compound	symmetry	case	method	remark	result
BaPt₂Zn₄ intermetallic	P4₂/mnm	(100) facet, 7.9 Å film	DFT (PBEsol)	-	electronic density of states near the Fermi level (within about 0.2 eV) 0.380 states/eV per atom
Fe₄CoPd₂Ni intermetallic	P4mm	(110) facet, 3.7 Å film	DFT (PBEsol)	-	electronic density of states near the Fermi level (within about 0.2 eV) 0.979 states/eV per atom; degree of spin polarisation around EF -60.83 %; maximum spin magnetic moment on a single atom 3.068 Bohr magnetons
Sr₄ZnIn intermetallic	P4/mmm	(110) facet, 11.2 Å film	SOGGA	-	electronic density of states near the Fermi level (within about 0.2 eV) 0.885 states/eV per atom
manganese titanium sulfide Mn₂TiS₄	C2/m	-	hybrid DFT (HSE06)	doubtful: the run may have ended in a false, metastable or unconverged electronic or spin state	electronic density of states near the Fermi level (within about 0.2 eV) 0.250 states/eV per atom; degree of spin polarisation around EF 70.69 %; maximum spin magnetic moment on a single atom 3.879 Bohr magnetons
RhAu₄ intermetallic	I4/m	-	HSEsol	-	electronic density of states near the Fermi level (within about 0.2 eV) 0.353 states/eV per atom
MnFe	P-6m2	(11-20) surface, 6.1 Å film	DFT (PBEsol)	doubtful	electronic density of states near the Fermi level (within about 0.2 eV) 1.263 states/eV per atom; degree of spin polarisation around EF 7.46 %; maximum spin magnetic moment on a single atom 2.874 Bohr magnetons
TiIr4Al5	P4/mmm	(110) surface, 8.3 Å film	rev-vdW-DF2	-	electronic density of states near the Fermi level (within about 0.2 eV) 0.517 states/eV per atom
Ta₅Rh₄Pt intermetallic	P4/mmm	(101) facet, 11.2 Å film	hybrid DFT (HSE06)	-	electronic density of states near the Fermi level (within about 0.2 eV) 0.578 states/eV per atom
Sr₂Pd intermetallic	-	slab model of the (001) surface, about 10 Å thick, with Ca for the outermost Sr	DFT (PBEsol)	-	electronic density of states near the Fermi level (within about 0.2 eV) 0.660 states/eV per atom
TaPt	Pmma	(001) surface, 10.0 Å film	r2SCAN+rVV10	-	electronic density of states near the Fermi level (within about 0.2 eV) 0.859 states/eV per atom
palladium nickel germanide PdNiGe	P6̄2m	(101̄0) facet, 16.1 Å film	DFT (PBEsol)	-	electronic density of states near the Fermi level (within about 0.2 eV) 0.361 states/eV per atom
lanthanum indium germanide La₃In₂Ge	-	slab model of the (101̄0) surface, about 9 Å thick (on the ordered crystal's own axes), with Al for the outermost In	AM05	-	electronic density of states near the Fermi level (within about 0.2 eV) 0.861 states/eV per atom
La2PtAl	R3m	(11-20) surface, 11.3 Å film	hybrid DFT (HSE06)	-	electronic density of states near the Fermi level (within about 0.2 eV) 0.721 states/eV per atom
rubidium sodium nickel oxide RbNa₂NiO₂	I4/mmm	(100) facet, 9.3 Å film	DFT (PBEsol)	-	electronic density of states near the Fermi level (within about 0.2 eV) 0.773 states/eV per atom; degree of spin polarisation around EF -99.87 %; maximum spin magnetic moment on a single atom 0.833 Bohr magnetons
TaPd₂ intermetallic	Immm	(010) facet, 9.6 Å film	HISS	-	electronic density of states near the Fermi level (within about 0.2 eV) 0.509 states/eV per atom
Ag₂Cu₃Al₈ intermetallic	Cmmm	(110) facet, 20.5 Å film	r2SCAN+SOC	-	electronic density of states near the Fermi level (within about 0.2 eV) 0.258 states/eV per atom